According to r2SCAN, V2CoGe (P21/m) has a nearest-neighbour bond length d(V–Co) of 2.40 Å and a nearest-neighbour bond length d(V–Ge) of 2.53 Å.